First-principles data

According to rev-vdW-DF2, atomic Cl adsorbed on Al-terminated D023-ZrAl3(110) has a zero-point energy change on adsorption of 0.03 eV, a net Bader charge on the adsorbate of -0.88 e, a work function change on adsorption (one adsorbate per 1.47 nm²) of 0.09 eV and a highest harmonic wavenumber of the adsorbate of 225 cm-1.
According to rev-vdW-DF2, CH3CHO(ads) on Pt(111) has a zero-point energy change on adsorption of 0.05 eV, a net Bader charge on the adsorbate of -0.26 e, a work function change on adsorption (one adsorbate per 1.29 nm²) of -0.46 eV and a highest harmonic wavenumber of the adsorbate of 3024 cm-1.
At the rev-vdW-DF2 level, SiF3N(CH3)2 adsorbed on Ti5Si3(0001) exposing both Si and Ti atoms (remark: the program warned about an electronic state) shows a zero-point energy change on adsorption of 0.01 eV, a net Bader charge on the adsorbate of -1.13 e, a work function change on adsorption (one adsorbate per 1.44 nm²) of 0.04 eV and a highest harmonic wavenumber of the adsorbate of 3044 cm-1.
According to rev-vdW-DF2, HfF4/HfSi(210) (Si termination, lattice parameters b < c < a) has a zero-point energy change on adsorption of 0.03 eV, a net Bader charge on the adsorbate of -0.63 e, a work function change on adsorption (one adsorbate per 1.07 nm²) of 0.53 eV and a highest harmonic wavenumber of the adsorbate of 608 cm-1.
According to rev-vdW-DF2, SiHBr3 adsorbed on Si-terminated Mo5Si3(110) has a zero-point energy change on adsorption of -0.02 eV, a net Bader charge on the adsorbate of -0.07 e, a work function change on adsorption (one adsorbate per 1.01 nm²) of -0.16 eV and a highest harmonic wavenumber of the adsorbate of 1916 cm-1.
At the rev-vdW-DF2 level, cyclo[CH(SiI3)CHCHCHCH] adsorbed on Mo/Si-terminated tetragonal MoSi2(110) (remark: some starts fell apart, so it may be short-lived) shows a zero-point energy change on adsorption of 0 eV, a net Bader charge on the adsorbate of -0.58 e, a work function change on adsorption (one adsorbate per 1.25 nm²) of 0.02 eV and a highest harmonic wavenumber of the adsorbate of 3143 cm-1.
At the rev-vdW-DF2 level, AlCl3 adsorbed on Al/Cu-terminated η2-CuAl(001) (axes b < c < a) shows a zero-point energy change on adsorption of 0.01 eV, a net Bader charge on the adsorbate of -0.47 e, a work function change on adsorption (one adsorbate per 1.23 nm²) of 0.66 eV and a highest harmonic wavenumber of the adsorbate of 514 cm-1.
According to rev-vdW-DF2, CH3CH(CH3)NH2 adsorbed on Al/Cu-terminated θ-CuAl2(101) has a zero-point energy change on adsorption of 0.06 eV, a net Bader charge on the adsorbate of -0.10 e, a work function change on adsorption (one adsorbate per 1.41 nm²) of -0.81 eV and a highest harmonic wavenumber of the adsorbate of 3318 cm-1.
At the rev-vdW-DF2 level, c-[C(CHCH3)CHCHCHCH] adsorbed on Ni2Al3(10-11) with Al termination shows a zero-point energy change on adsorption of -0.01 eV, a net Bader charge on the adsorbate of -1.51 e, a work function change on adsorption (one adsorbate per 1.21 nm²) of -0.27 eV and a highest harmonic wavenumber of the adsorbate of 3125 cm-1.
At the rev-vdW-DF2 level, RhCl3(ads) on Rh(100) (remark: a pose with a barely broken bond is lower; some starts fell apart, so it may be short-lived) shows a zero-point energy change on adsorption of 0.04 eV, a net Bader charge on the adsorbate of -0.62 e, a work function change on adsorption (one adsorbate per 1.16 nm²) of 0.64 eV and a highest harmonic wavenumber of the adsorbate of 348 cm-1.
According to rev-vdW-DF2, Hacac adsorbed on Co/Si-terminated CoSi2(110) (Hacac: acetylacetone (enol)) has a zero-point energy change on adsorption of -0.03 eV, a net Bader charge on the adsorbate of -2.25 e, a work function change on adsorption (one adsorbate per 1.21 nm²) of -0.59 eV and a highest harmonic wavenumber of the adsorbate of 3012 cm-1.